Relaxed structures from a DFT study of these cases:
- atomic B on the stepped Ru(10-15) surface; 1.0 B atoms/nm²
- subsurface interstitial B under the stepped Ru(10-15) surface; 1.0 B atoms/nm²
- inward diffusion of B at the stepped Ru(10-15) surface; 1.0 B atoms/nm²
- outward diffusion of B at the stepped Ru(10-15) surface; 1.0 B atoms/nm²
- the transition state for diffusion of B into the stepped Ru(10-15) surface; 1.0 B atoms/nm²

They can include metastable forms, forms that only their symmetry keeps from distorting, and reference structures, such as a clean host or a free molecule. Many lattices were held, and may come from another functional. Learned potentials proposed many of the starting structures, and made any amorphous part.

A slab (1 B and 78 Ru atoms), relaxed in rev-vdW-DF2 with the first 21 atoms held:
79
Lattice="12.5576 0 0 -0.8766 8.0795 0 0 0 23.3" pbc="T T F"
Ru 1.042 0.113 5.5
Ru 0.75 2.806 5.5
Ru 0.458 5.499 5.5
Ru 6.737 2.093 5.634
Ru 6.444 4.787 5.634
Ru 6.152 7.48 5.634
Ru 11.262 1.222 6.303
Ru 10.97 3.915 6.303
Ru 10.678 6.608 6.303
Ru 4.691 0.509 6.437
Ru 4.399 3.202 6.437
Ru 4.107 5.895 6.437
Ru 8.925 2.331 7.106
Ru 8.632 5.024 7.106
Ru 8.34 7.717 7.106
Ru 2.354 1.618 7.24
Ru 2.061 4.311 7.24
Ru 1.769 7.004 7.24
Ru 6.879 0.746 7.909
Ru 6.587 3.439 7.909
Ru 6.295 6.133 7.909
Ru 0.269 0.028 7.944
Ru -0.005 2.726 7.958
Ru -0.297 5.414 7.958
Ru 4.559 1.946 8.631
Ru 3.994 7.157 8.631
Ru 4.249 4.549 8.693
Ru 10.527 1.145 8.803
Ru 10.24 3.838 8.802
Ru 9.947 6.525 8.801
Ru 2.365 0.256 9.5
Ru 2.182 2.983 9.508
Ru 1.895 5.634 9.509
Ru 8.192 2.252 9.624
Ru 7.899 4.944 9.625
Ru 7.609 7.638 9.625
B 4.311 0.467 10.029
Ru 0.135 1.377 10.276
Ru -0.163 4.069 10.279
Ru -0.449 6.76 10.275
Ru 6.281 0.681 10.466
Ru 5.865 3.384 10.463
Ru 5.579 6.032 10.463
Ru 10.357 2.493 11.111
Ru 10.062 5.177 11.109
Ru 9.78 7.871 11.107
Ru 3.477 4.462 11.266
Ru 3.741 1.871 11.364
Ru 3.181 7.053 11.366
Ru 8.046 3.602 11.927
Ru 7.755 6.287 11.929
Ru 8.371 0.908 11.956
Ru 1.441 2.884 12.047
Ru 1.152 5.569 12.047
Ru 1.717 0.185 12.069
Ru 6.012 2.022 12.744
Ru 5.706 4.707 12.742
Ru 5.43 7.395 12.744
Ru 11.967 1.304 12.85
Ru 11.384 6.685 12.847
Ru 11.662 3.993 12.852
Ru 3.908 0.423 13.611
Ru 3.617 3.13 13.648
Ru 3.328 5.796 13.65
Ru 9.62 2.416 13.682
Ru 9.323 5.099 13.676
Ru 9.041 7.784 13.679
Ru 1.55 1.535 14.275
Ru 1.24 4.221 14.274
Ru 0.964 6.91 14.276
Ru 7.567 0.819 14.403
Ru 7.273 3.512 14.396
Ru 6.983 6.207 14.395
Ru 11.86 2.65 15.004
Ru 11.558 5.346 15.001
Ru 11.284 8.04 14.998
Ru 5.338 1.937 15.17
Ru 5.059 4.631 15.177
Ru 4.753 7.325 15.169

A slab (1 B and 78 Ru atoms), relaxed in rev-vdW-DF2 with the first 21 atoms held:
79
Lattice="12.5576 0 0 -0.8766 8.0795 0 0 0 23.3" pbc="T T F"
Ru 1.042 0.113 5.5
Ru 0.75 2.806 5.5
Ru 0.458 5.499 5.5
Ru 6.737 2.093 5.634
Ru 6.444 4.787 5.634
Ru 6.152 7.48 5.634
Ru 11.262 1.222 6.303
Ru 10.97 3.915 6.303
Ru 10.678 6.608 6.303
Ru 4.691 0.509 6.437
Ru 4.399 3.202 6.437
Ru 4.107 5.895 6.437
Ru 8.925 2.331 7.106
Ru 8.632 5.024 7.106
Ru 8.34 7.717 7.106
Ru 2.354 1.618 7.24
Ru 2.061 4.311 7.24
Ru 1.769 7.004 7.24
Ru 6.879 0.746 7.909
Ru 6.587 3.439 7.909
Ru 6.295 6.133 7.909
Ru 0.293 0.03 7.952
Ru -0.005 2.722 7.955
Ru -0.297 5.417 7.955
Ru 4.541 1.859 8.662
Ru 4.24 4.547 8.662
Ru 3.958 7.238 8.663
Ru 10.531 1.143 8.793
Ru 10.239 3.838 8.792
Ru 9.949 6.53 8.792
Ru 2.486 0.27 9.499
Ru 2.172 2.979 9.465
Ru 1.885 5.636 9.464
Ru 8.191 2.248 9.621
Ru 7.907 4.946 9.613
Ru 7.608 7.641 9.621
Ru 0.148 1.378 10.258
Ru -0.148 4.07 10.26
Ru -0.435 6.766 10.259
Ru 6.176 0.671 10.43
Ru 5.863 3.378 10.429
Ru 5.573 6.038 10.428
Ru 10.375 2.489 11.092
Ru 10.094 5.187 11.091
Ru 9.794 7.875 11.089
Ru 3.737 1.854 11.196
Ru 3.171 7.07 11.197
Ru 3.501 4.466 11.272
Ru 8.376 0.907 11.922
Ru 8.063 3.604 11.9
Ru 7.772 6.29 11.9
Ru 1.752 0.192 12.039
Ru 1.469 2.886 12.029
Ru 1.175 5.577 12.029
B 4.897 0.531 12.212
Ru 6.081 2.124 12.741
Ru 5.75 4.713 12.727
Ru 5.521 7.313 12.739
Ru 11.981 1.306 12.822
Ru 11.684 3.996 12.824
Ru 11.401 6.689 12.825
Ru 3.636 3.141 13.595
Ru 9.367 5.105 13.633
Ru 3.348 5.794 13.593
Ru 9.634 2.414 13.661
Ru 9.056 7.79 13.665
Ru 3.833 0.419 13.91
Ru 1.257 4.224 14.245
Ru 1.544 1.551 14.254
Ru 0.966 6.898 14.254
Ru 7.604 0.825 14.405
Ru 7.337 3.531 14.411
Ru 7.047 6.207 14.411
Ru 11.858 2.655 14.98
Ru 11.574 5.345 14.984
Ru 11.267 8.042 14.978
Ru 5.394 1.971 15.201
Ru 5.059 4.636 15.153
Ru 4.813 7.311 15.197
